Simulation summary

Calculations on KICl (space group P1) with MS0 (remark: doubtful: it includes the strain energy of another functional's geometry) yield an energy of mixing ΔE_mix (reference states: KCl2 and KI2, both in space group C2/m) of -34.65 meV per atom.

With PBEsol, we obtain for K2I3Cl (space group P-1) (remark: doubtful: the cell and its end members may not have kept one structure) an energy of mixing ΔE_mix (reference states: KCl2 and KI2, both in space group C2/m) of 16.45 meV per atom.